Computed values

- otherwise hydrogen-covered germanium (001)-(2×1) surface, reaction BCl2* + H* → BCl* + HCl(g) (elimination from an adsorbed fragment; the group's Cl leaves with the other site's H, and its B atom bonds to that site) at the two atoms of one dimer (Ge-BCl2 and Ge-H), 2.56 nm² cell: transition-state theory on rev-vdW-DF2//r²SCAN+rVV10 (remark: not checked against measurements) log10 of the rate constant in s⁻¹ at 300 °C -5.4, log10 of the rate constant in s⁻¹ at 400 °C -2.5, log10 of the rate constant in s⁻¹ at 500 °C -0.4
- α-cristobalite SiO₂(101) surface with 4.9 single silanol groups/nm², reaction O-SiH2Me* + H2O → O-SiHMe(OH)* + H2 (co-reactant's ligand exchange; following O-H* + SiH3Me → O-SiH2Me* + H2; the grafted Si is bonded to one O of the surface), 1.63 nm² cell: transition-state theory on HSE06-D3(BJ)//r²SCAN+rVV10 with a CCSD(T) cluster correction (remark: r2SCAN+rVV10 missed its lab check on barriers) common logarithm of the rate coefficient in s⁻¹ for reaction from the adsorbed state at T = 300 °C -2.9, common logarithm of the rate coefficient in s⁻¹ for reaction from the adsorbed state at T = 400 °C -1.0
- Si(100)-(2×1), with one Cl on each dimer atom, etch step (*Si)2(*SiCl)SiCl + H2O(g) → (*Si)2SiCl(OH) + *SiHCl (H2O breaking the Si-Si dimer bond), 1.18 nm² cell: transition-state theory on HSE06-D3(BJ)//r²SCAN+rVV10 (remark: r2SCAN+rVV10 missed its lab check on barriers) common logarithm of the rate coefficient in s⁻¹ for crossing the barrier from the adsorbed state at 25 °C -12.3, common logarithm of the rate coefficient in s⁻¹ for crossing the barrier from the adsorbed state at 250 °C -1.7, common logarithm of the rate coefficient in s⁻¹ for crossing the barrier from the adsorbed state at 600 °C 3.8
- β-Si₃N₄(0001) with respective NH₂ and NH surface densities of 6.0 and 6.0 nm⁻², reaction N-H* + SiMe2(OMe)2 → N-SiMe2(OMe)* + MeOH (first ligand exchange), 1.50 nm² cell: transition-state theory on r²SCAN+rVV10 (remark: this method missed its lab check on barriers; a higher saddle may lie on the way) common logarithm of the rate coefficient in s⁻¹ for reaction from the adsorbed state at T = 100 °C -3.8, common logarithm of the rate coefficient in s⁻¹ for reaction from the adsorbed state at T = 200 °C -0.7, common logarithm of the rate coefficient in s⁻¹ for reaction from the adsorbed state at T = 300 °C 1.3, common logarithm of the rate coefficient in s⁻¹ for reaction from the adsorbed state at T = 400 °C 2.7
- wurtzite-structured ZnO(101̄0) with no adsorbates, reaction InMe3 → InMe2* + Me* (dissociative adsorption), 1.34 nm² cell: transition-state theory on r²SCAN+rVV10 (remark: this method missed its lab check on barriers; a lower path may exist) log10 of the rate coefficient in s⁻¹ for crossing the barrier out of the adsorbed state at 100 °C 4.3, log10 of the rate coefficient in s⁻¹ for crossing the barrier out of the adsorbed state at 200 °C 5.9, log10 of the rate coefficient in s⁻¹ for crossing the barrier out of the adsorbed state at 300 °C 7.0, log10 of the rate coefficient in s⁻¹ for crossing the barrier out of the adsorbed state at 400 °C 7.7
- Si₀.₅Ge₀.₅(001)-(2×1) at the Si in-plane lattice parameter (ε = −2.0%), otherwise clean, reaction SbH* → Sb* + H* (decomposition of an adsorbed fragment; the group's H moves to a surface Si atom that is two bonds from its site) bridging the two atoms of one dimer (Si and Si), 2.36 nm² cell: transition-state theory on HSE06-D3(BJ)//r²SCAN+rVV10 (remark: r2SCAN+rVV10 missed its lab check on barriers; one random arrangement of the alloy) log10 of the rate constant in s⁻¹ at 400 °C 9.3, log10 of the rate constant in s⁻¹ at 600 °C 10.1, log10 of the rate constant in s⁻¹ at 800 °C 10.5, log10 of the rate constant in s⁻¹ at 1000 °C 10.9
- hydroxylated α-Al₂O₃(0001) slab carrying 15.3 bridging OH groups per square nanometre, reaction O-H* + Ti(OEt)4 → O-Ti(OEt)3* + EtOH (first ligand exchange), 1.37 nm² cell: transition-state theory on HSE06-D3(BJ)//r²SCAN+rVV10 (remark: r2SCAN+rVV10 missed its lab check on barriers; the products lie above the transition state) common logarithm of the rate coefficient in s⁻¹ for reaction from the adsorbed state at T = 100 °C 7.9, common logarithm of the rate coefficient in s⁻¹ for reaction from the adsorbed state at T = 200 °C 9.0, common logarithm of the rate coefficient in s⁻¹ for reaction from the adsorbed state at T = 300 °C 9.6, common logarithm of the rate coefficient in s⁻¹ for reaction from the adsorbed state at T = 400 °C 10.1
- monoclinic HfO₂(001) bearing 7.6 bridging OH per nm² (hydroxylated), reaction O-H* + (O)2GaMe* → (O)3Ga* + CH4 (later ligand exchange; following O-H* + GaMe3 → O-GaMe2* + CH4 and then O-H* + O-GaMe2* → (O)2GaMe* + CH4; the grafted Ga is bonded to three O of the surface), 1.06 nm² cell: transition-state theory on r²SCAN+rVV10 (remark: this method missed its lab check on barriers; a higher saddle may lie on the way; may be largely strain) log₁₀(k/s⁻¹) for barrier crossing at 100 °C -17.6, log₁₀(k/s⁻¹) for barrier crossing at 200 °C -11.2, log₁₀(k/s⁻¹) for barrier crossing at 300 °C -7.0, log₁₀(k/s⁻¹) for barrier crossing at 400 °C -4.0